At the LAK on r²SCAN geometries level, an O atom (bonded to 2 Ga and 1 Zn at 1.82 to 1.91 Å) in amorphous Ga-Zn mixed oxide with a molar Ga-to-Zn ratio of 2:1 (defect-free, quenched sample 8) (remark: such values missed their lab check; a learned potential made the glass) shows an electric quadrupole coupling constant C_Q of the O-17 nucleus of 4.15 MHz. According to HSE06 on r²SCAN geometries, an O atom (bonded to 3 Ga; 1.94 Å from the defect) at interstitial H (charge +1; as a hydroxyl; nearest metals Ga at 2.3 Å, Ga at 2.4 Å, Ga at 2.7 Å, Ga at 2.7 Å and Ga at 3.0 Å) in a-Ga₂O₃ (remark: such values missed their lab check; a learned potential made the glass) has an electric quadrupole coupling constant C_Q of the O-17 nucleus of 5.12 MHz. At the LAK on r²SCAN geometries level, an O atom (bonded to 1 In, 1 Ga and 1 Zn at 1.83 to 2.08 Å) in a-In–Ga–Zn–O with cation ratio In:Ga:Zn = 2:1:3 (defect-free, quenched sample 3) (remark: such values missed their lab check; a learned potential made the glass) shows an electric quadrupole coupling constant C_Q of the O-17 nucleus of 3.14 MHz. At the LAK on r²SCAN geometries level, an O atom (bonded to 2 In and 1 Ga; 3.43 Å from the defect) at an O vacancy holding one H (charge +1; as H on metal; the missing O was bonded to 2 In and 1 Zn; nearest metals In at 2.1 Å, Zn at 2.5 Å, Zn at 2.6 Å, In at 2.7 Å and Zn at 3.2 Å) in amorphous In-Ga-Zn oxide (In:Ga:Zn = 2:1:2) (remark: such values missed their lab check; a learned potential made the glass) shows an electric quadrupole coupling constant C_Q of the O-17 nucleus of 4.78 MHz.